1. AlPd (P2₁3), palladium vacancy: PBEsol + dilute-defect thermodynamics with r²SCAN vibrations (remark: the same calculation in r2SCAN missed its lab check on diffusion in compounds) log10 of the equilibrium defect site fraction (per lattice site) at 400 °C, on-stoichiometry -11.8, base-10 logarithm of the equilibrium number of defects per lattice site at 400 °C in off-stoichiometric material with 0.2 at.% excess aluminum -7.6, base-10 logarithm of the equilibrium number of defects per lattice site at 400 °C in off-stoichiometric material with 0.2 at.% excess palladium -16.0
2. Al₂Lu (Fd3̄m), Lu substituting for Al and paired with an Al self-interstitial, energetically most favorable configuration among those sampled: r²SCAN + dilute-defect thermodynamics with r²SCAN vibrations (remark: not checked against measurements) log10 of the equilibrium defect site fraction (per lattice site) at 400 °C, on-stoichiometry -33.5, base-10 logarithm of the equilibrium number of defects per lattice site at 400 °C in off-stoichiometric material with 0.2 at.% excess aluminum -39.4, base-10 logarithm of the equilibrium number of defects per lattice site at 400 °C in off-stoichiometric material with 0.2 at.% excess lutetium -27.5